{"formula": "TiHf2C3", "sg": "P-3m1", "xc": "r2SCAN+DMFT at 600 K with a fixed double counting", "magnetic-ion PDOS normalized to the total DOS at the poorer DMFT gap edge (0 when the gap is absent or determined by a wide band) [%]": 0.00}
{"formula": "MnCoB3", "sg": "Cmcm", "xc": "r2SCAN+DMFT at 600 K with a fixed double counting", "magnetic-ion PDOS normalized to the total DOS at the poorer DMFT gap edge (0 when the gap is absent or determined by a wide band) [%]": 0.00, "mean persistent Mn moment (DMFT) [Bohr magnetons]": 1.41}